First-principles data

Formula; Symmetry; Case; Theory; Surface energy per unit area [J/m^2]
Y2InGe2; P4/mbm; (100) surface; r2SCAN; 0.83
Ti8Ga4N; P63/mmc; (10-11) surface; r2SCAN; 1.66
(015) NbV2W7 surface; P2/m; -; r2SCAN; 3.27
(001) Co2Rh2Be3Si surface; P-4m2; ISPIN = 1; r2SCAN; 2.69
CoNi; Pbcm; (010) surface; r2SCAN; 2.31
(103) perovskite strontium tantalum oxynitride surface; -; -; r2SCAN; 1.42
(010) ZrTa2C2 surface; Immm; -; r2SCAN; 2.29
(110) ordered Hg0.25Cd0.5Zn0.25S surface; Pmn21; -; r2SCAN; 0.37
(12-31) Hf6NiAlSb surface; P-6; ISPIN = 1; r2SCAN; 2.00
Hf3ZnN; Pm-3m; (111) surface; r2SCAN; 1.96
(10-11) Hf6PtSb2 surface; P-62m; -; r2SCAN; 1.86
(001) Co3Ni5 surface; P2/m; -; r2SCAN; 2.60